Calculated properties

Formula	Symmetry	System	Theory	Atomic volume [Å^3/atom]
AlGaCu2S4	I-4	-1.5% uniaxial strain along [110]	SevenNet-0+D3(BJ) (machine-learned potential)	18
Ba3MgRh2O8	P-3m1	-	DFT-PBEsol	15
La2P	I4/mmm	-	DFT (LDA)	26
Al2CrNb3C2	P3m1	-	DFT-HSE06	13